## SrRhZn in P4/nmm, no. 129, (100) face, thickness t = 6.7 Å
HSE03 results
remark: doubtful: it includes the strain energy of another functional's geometry
surface energy: 0.84 J/m2

## Al₃N₂P in Cm, no. 8, point defect Ge_Al (site 5 of 6), 1/36 substitution
HSE06 hybrid DFT results
remark: doubtful: the cell isn't fully relaxed
substitutional energy: 3.06 eV

## Zr₂CuAg₃Si₄ in C222, no. 21
PET-OMAD-S (machine-learned potential) results
atomic volume: 16.0 Å³ per atom

## MgZn₇SeTe₇ in Cm, no. 8, neutral point defect V_Te (site 7 of 7), 32 atoms per supercell, pure elements as reference
r2SCAN meta-GGA results
defect formation enthalpy ΔH_f: 3.39 eV

## Hf2In5 in P4/mbm, (100) surface, 5.1 Å film
r2SCAN+SOC results
surface energy: 1.05 J/m2

## La₂RhAs₂ in P6₃/mmc, no. 194
HSE06 hybrid DFT results
remark: doubtful: it includes the strain energy of another functional's geometry
ΔH_f: -1.50 eV/atom

## pilsenite (Bi₄Te₃) in R3̄m, no. 166, point defect Sr_Bi (6-fold site), 1/16 substitution
optB88-vdW results
substitutional energy: -2.75 eV

## ZnCd₃Ge₂Pb₂As₈ in C2, no. 5
PET-MAD-S 1.6 (machine-learned potential) results
ΔH_f: -0.10 eV/atom